crystal; symmetry; case; functional; magnetic moment [μ_B/atom]
Mn2FeGa; Fm-3m; (110) surface, 4.1 Å film; HSE06; 2.67